Crystal  Space group  System  Method  Remark  Result
amorphous In-Ga-Zn-O (In:Ga:Zn = 2:1:3)  -  O atom (neighbours Ga at 1.89 Å (which has 4 O), In at 2.16 Å (4 O), In at 2.19 Å (5 O), In at 2.44 Å (5 O); 2.53 Å from the defect) at an O vacancy holding one H (charge +1; as H on metal; the missing O was bonded to 3 In; nearest metals In at 2.1 Å, In at 2.2 Å, In at 2.6 Å, Ga at 2.7 Å and Ga at 3.2 Å)  r²SCAN ΔSCF  not checked against measurements; a learned potential made the glass; without the cell's charged background, about 0.2 eV higher per unit of positive charge  O 1s core-level binding energy shift relative to the O average in the defect-free film 0.21 eV
amorphous In-Ga-Zn-O (In:Ga:Zn = 2:1:1)  -  O atom (of a hydroxyl; neighbours In at 2.08 Å (which has 6 O), In at 2.29 Å (6 O), In at 2.51 Å (7 O); H at 0.982 Å; 0.98 Å from the defect) at interstitial H (charge +1; as a hydroxyl; nearest metals Zn at 2.5 Å, In at 2.5 Å, Ga at 2.7 Å, In at 2.7 Å and In at 2.9 Å)  HSE06 ΔSCF on r²SCAN geometries  a learned potential made the glass; includes a lasting rearrangement of the glass; without the cell's charged background, about 0.2 eV higher per unit of positive charge  O 1s core-level binding energy shift relative to the O average in the defect-free film 0.71 eV
amorphous Al2O3 on amorphous InGaZn4O7  -  O atom (bonded to 1 Ga at 1.84 Å, 2 Zn at 1.95 to 2.05 Å and 1 In at 2.21 Å; 3.0 Å from the defect's centre; 4.1 Å into the amorphous InGaZn4O7 from the interface) at C on O's site with added H (charge 0; spin moment 1 μB; 1.4 Å into the amorphous InGaZn4O7 from the interface) in a stack  HSE06 ΔSCF  atoms' shifts narrowly missed their lab check; one small model of the interface; the mean of any spin-split line; includes a wider rearrangement of the stack; atoms move off their sites  core-level shift (CLS) of O 1s from its mean binding energy inside the pristine (defect-free) amorphous InGaZn₄O₇ 0.40 eV
amorphous InGaO_x (In/Ga = 3/1)  -  O atom (of those within 4 Å) whose 1s level changes most at an O vacancy (charge +2)  LAK ΔSCF on r²SCAN geometries  not checked against measurements; a learned potential made the glass; without the cell's charged background, about 0.2 eV higher per unit of positive charge; some sites aren't minima in HSE06; some sites include a lasting rearrangement of the glass  mean O 1s core-level binding-energy shift over 35 sites (relative to the O mean in the defect-free film) 0.41 eV; O 1s core-level binding energy shift relative to the O average in the defect-free film (minimum over 35 sites) -0.54 eV; shift in O 1s core-electron binding energy (ΔCEBE) from the O average of the film without defects, maximum of 35 sites 1.13 eV; average O 1s binding energy of the 7 sites bonded to 2 In and 1 Ga minus the average for O in the defect-free film 0.29 eV; average O 1s binding energy of the 6 sites bonded to 2 In and 2 Ga minus the average for O in the defect-free film 0.81 eV; avg. ΔBE(O 1s) (6 sites bonded to 3 In, vs. mean O BE of the defect-free film) -0.11 eV
monoclinic hafnium oxide  P2₁/c  Lu_Hf–Cuᵢ complex, charge -2, atom: O with 1 Cu at 2.07 Å, 2 Hf at 2.08 to 2.10 Å, 1 Lu at 2.20 Å and 1 O at 2.52 Å, 2.1 Å from the defect  PBEsol ΔSCF on r²SCAN geometries  such values missed their lab check; less sure, as charge may have moved towards the hole  O 1s BE shift referenced to the same crystallographic site in the pristine host -0.81 eV; O 1s XPS chemical shift vs. the mean of all oxygen sites in the defect-free crystal -1.05 eV
α-quartz germanium dioxide  P3₁21  P_Ge–V_Ge complex, charge -1, atom: O with 1 P at 1.47 Å, 1.5 Å from the defect  PBEsol ΔSCF on r²SCAN geometries  such values missed their lab check  change in oxygen 1s binding energy from its perfect-crystal value -2.01 eV
4H-SiC with SiO₂ films on its polar faces  -  O atom (bonded to 2 Si at 1.64 Å with an angle of 123°; 2.6 Å from the defect's centre; 1.7 Å into the amorphous SiO2 from the interface at the C face (000-1) of 4H-SiC) at an O vacancy (charge 0; 4.3 Å into the amorphous SiO2 from the interface at the C face (000-1) of 4H-SiC) in a stack  PBEsol ΔSCF on HSE06 geometries  atoms' shifts narrowly missed their lab check; one small model of the interface  core-level shift (CLS) of O 1s from its mean binding energy inside the pristine (defect-free) amorphous SiO₂ -0.32 eV; ΔE_init(O 1s) relative to the mean binding energy inside defect-free a-SiO₂ 0.41 eV; O 1s final-state shift, referenced to the mean peak position in the interior of the pristine amorphous SiO₂ -0.73 eV
bare α-Al2O3(1-102)  -  O atom (bonded to H and C, and to Al of the surface; donating an H bond to O) of intact adsorbed EtOH, coverage 0.82 per nm²  PBEsol ΔSCF on r²SCAN+rVV10 geometries  not checked against measurements  O 1s XPS binding-energy shift relative to O bonded to H and C in gaseous ethanol -0.18 eV
m-phase HfO₂(001) on an amorphous SiO₂ layer  -  O atom (bonded to 3 Hf at 2.05 to 2.12 Å; 0.3 Å from the defect's centre; 3.1 Å into the monoclinic HfO2 from the interface) at an O vacancy (charge +2; 3.4 Å into the monoclinic HfO2 from the interface) in a stack  PBEsol ΔSCF on HSE06 geometries  atoms' shifts narrowly missed their lab check; one small model of the interface; atoms move off their sites; the defect has rebonded away from its first site  O 1s XPS chemical shift from the mean line inside the monoclinic HfO₂ layer of the defect-free stack 0.56 eV; O 1s initial-state BE shift relative to the average for atoms inside pristine monoclinic HfO₂ 0.56 eV; final-state contribution to the O 1s core-level shift relative to the average line inside defect-free monoclinic HfO₂ 0.00 eV
AlN(0001) surface with three F atoms per four surface Al atoms  -  O atom (bonded to H and C, and to Al of the surface; donating an H bond to F) of intact adsorbed acetic acid, adsorbate coverage of 1.00 per nm²  PBEsol ΔSCF on r²SCAN+rVV10 geometries  not checked against measurements; the slab has an unscreened polarization field; a bond of the surface opens  BE(O 1s) − BE(O 1s of O bonded to H and C in gaseous AcOH) 1.06 eV
HfO₂/Ge(001) stack  -  O atom (bonded to 3 Hf at 2.06 to 2.19 Å; 3.7 Å from the defect's centre; 1.9 Å into the amorphous HfO2 from the interface) at a Ge dangling bond (backed by three Ge) (charge 0; spin moment 1 μB; 0.4 Å into the Ge from the interface) in a stack  HSE06 ΔSCF  atoms' shifts narrowly missed their lab check; one small model of the interface; the mean of any spin-split line; includes a wider rearrangement of the stack  core-level shift (CLS) of O 1s from its mean binding energy inside the pristine (defect-free) amorphous HfO₂ -0.65 eV
alpha-tin monoxide  -  K_Sn, charge -1, atom: O with 3 Sn at 2.13 to 2.15 Å and 1 K at 2.61 Å, 2.6 Å from the defect  HSE06 ΔSCF on r²SCAN geometries  such values missed their lab check  change in oxygen 1s binding energy from its perfect-crystal value -0.55 eV
amorphous HfO2 on amorphous InGa3Zn2O8  -  O atom (bonded to 1 Zn at 1.97 Å and 3 Hf at 2.00 to 2.58 Å; 3.6 Å from the defect's centre; 1.6 Å into the amorphous HfO2 from the interface) at an O vacancy (charge +2; 1.1 Å into the amorphous HfO2 from the interface) in a stack  HSE06 ΔSCF  atoms' shifts narrowly missed their lab check; one small model of the interface; includes a wider rearrangement of the stack  O 1s core-level shift (CLS) referenced to the same atom in the defect-free cell 0.70 eV
amorphous In-Ga-Zn-O (In:Ga:Zn = 2:1:2)  -  O atom (neighbours Zn at 1.96 Å (which has 4 O), Zn at 2.09 Å (4 O), In at 2.18 Å (5 O), In at 2.20 Å (5 O)), quenched sample no. 5, free of defects  r²SCAN ΔSCF  not checked against measurements; a learned potential made the glass  O 1s core-level binding energy shift relative to the O average in the defect-free film -0.20 eV
amorphous InGaO_x (In/Ga = 1/5)  -  O atom (neighbours Ga at 1.85 Å (which has 4 O), Ga at 1.85 Å (4 O), Ga at 1.97 Å (5 O); 2.5 Å from the defect) at an O vacancy (charge 0; the missing O was bonded to 3 Ga; nearest metals Ga at 1.5 Å, Ga at 2.0 Å, Ga at 2.1 Å, In at 3.5 Å and Ga at 3.7 Å)  r²SCAN ΔSCF  not checked against measurements; a learned potential made the glass  O 1s core-level binding energy shift relative to the O average in the defect-free film 0.38 eV
hydroxylated hexagonal La2O3(0001), with 10.0 OH per nm²  -  surface O atom (bonded to 5 La; 3.3 Å below the adsorbate-free surface's top heavy atom) beside reacted Cl2 (split into 2 × Cl (on La)), coverage 0.83 per nm²  HSE06 ΔSCF on r²SCAN+rVV10 geometries  its lab check passed, but had no case like this; one of several forms of this termination; the surface is metastable, as it has a lower form; the substrate's O line converged slowly; other products may be lower; a little less sure, as it converged slowly  binding energy offset of the oxygen 1s photoemission peak from the substrate's own peak -0.33 eV
bilayer of a-Al₂O₃ on top of a-SiO₂  -  O atom (bonded to 1 H at 0.97 Å, 1 Si at 1.68 Å and 1 Al at 2.01 Å; bonded to the added H; 0.5 Å into the amorphous SiO2 from the interface) at an O vacancy with added 2 H (charge +4; 1.4 Å into the amorphous Al2O3 from the interface) in a stack  PBEsol ΔSCF on HSE06 geometries  atoms' shifts narrowly missed their lab check; one small model of the interface; includes a wider rearrangement of the stack; an unsure alignment; the passivant doesn't stay bonded at the defect  O 1s core-level shift (CLS) referenced to the same atom in the defect-free cell 3.60 eV; initial-state part of the defect-induced O 1s BE shift (same atom, with vs. without the defect) 3.16 eV; contribution of final-state screening to the oxygen 1s XPS shift compared with the same atom without the defect 0.44 eV
m-phase HfO₂(010) film between TiN(001) contacts  -  added O atom (bonded to 5 Ti at 2.09 to 2.22 Å; 2.3 Å into the electrode from the electrode's outer plane) at interstitial O (2.3 Å into the electrode from the electrode's outer plane) in a stack  LAK ΔSCF on r²SCAN geometries  atoms' shifts narrowly missed their lab check; one small model of the interface; the stack has a lower, rebuilt form; includes a wider rearrangement of the stack; atoms move off their sites; the shift's zero is unsure by a few tenths of an eV; includes this model's interface dipole  binding-energy shift of the O 1s photoelectron line from its mean position in defect-free m-HfO₂(010) at 3–5.5 Å from the metal -0.40 eV
amorphous In-Ga-Zn-O (In:Ga:Zn = 1:4:1)  -  O atom (of a hydroxyl; neighbours Zn at 1.96 Å (which has 4 O), Ga at 2.12 Å (5 O), In at 2.52 Å (6 O); H at 0.961 Å; 0.96 Å from the defect) at interstitial H (charge -1; as a hydroxyl; nearest metals Ga at 2.4 Å, Zn at 2.4 Å, Ga at 2.5 Å, Ga at 2.5 Å and In at 2.8 Å)  LAK ΔSCF on r²SCAN geometries  a learned potential made the glass; metals trap two of the electrons, and in HSE06 such forms are almost never as stable as charge +1; without the cell's charged background, about 0.2 eV higher per unit of positive charge  O 1s core-level binding energy shift relative to the O average in the defect-free film 0.50 eV
amorphous In-Zn oxide (In:Zn = 1:2)  -  O atom (neighbours In at 2.05 Å (which has 5 O), Zn at 2.07 Å (5 O), In at 2.07 Å (6 O), Zn at 2.31 Å (4 O); 2.65 Å from the defect) at interstitial H (charge -1; as H on metal; nearest metals Zn at 1.7 Å, Zn at 1.8 Å, In at 2.9 Å, Zn at 3.0 Å and Zn at 3.2 Å)  HSE06 ΔSCF on r²SCAN geometries  not checked against measurements; a learned potential made the glass; usually not the lowest form at this charge; without the cell's charged background, about 0.2 eV higher per unit of positive charge  O 1s core-level binding energy shift relative to the O average in the defect-free film -0.12 eV
bilayer of a-Al₂O₃ on top of a-InGaZnO₄  -  O atom (bonded to 2 Ga at 1.83 to 2.12 Å and 2 Zn at 2.00 to 2.03 Å; 1.8 Å from the defect's centre; 3.8 Å into the amorphous InGaZnO4 from the interface) at an O vacancy (charge +2; 3.9 Å into the amorphous InGaZnO4 from the interface) in a stack  r²SCAN ΔSCF on HSE06 geometries  atoms' shifts narrowly missed their lab check; one small model of the interface; includes a wider rearrangement of the stack; an unsure alignment  core-level shift (CLS) of O 1s from its mean binding energy inside the pristine (defect-free) amorphous InGaZnO₄ 0.41 eV
fluorinated rutile TiO₂(110) surface (5.2 terminal F/nm², 5.2 bridging F/nm²)  -  O atom (bonded to H and C, and to Ti of the surface; donating an H bond to F) of intact adsorbed MeOH, adsorbate coverage of 0.87 per nm²  HSE06 ΔSCF on r²SCAN+rVV10 geometries  not checked against measurements; one of several forms of this termination; the surface is metastable, as it has a lower form  O 1s core-level shift relative to O bonded to H and C in gas-phase methanol 0.63 eV
amorphous In-Ga-Zn oxide (In:Ga:Zn = 2:3:1)  -  O atom (neighbours Ga at 1.79 Å (which has 4 O), In at 2.08 Å (5 O), In at 2.11 Å (6 O)), defect-free, quenched sample 8  r²SCAN ΔSCF  not checked against measurements; a learned potential made the glass  O 1s core-level binding energy shift relative to the O average in the defect-free film -0.02 eV
SiO₂/Si(001) (model 3)  -  O atom (bonded to 2 Si at 1.61 to 1.65 Å with an angle of 162°; 4.6 Å from the defect's centre; 0.6 Å into the amorphous SiO2 from the interface) at a Si vacancy with added H (charge +1; 3.1 Å into the Si from the interface) in a stack  PBEsol ΔSCF on HSE06 geometries  atoms' shifts narrowly missed their lab check; one small model of the interface; atoms move off their sites  O 1s core-level shift (CLS) referenced to the same atom in the defect-free cell 0.91 eV; initial-state part of the defect-induced O 1s BE shift (same atom, with vs. without the defect) 0.84 eV; contribution of final-state screening to the oxygen 1s XPS shift compared with the same atom without the defect 0.07 eV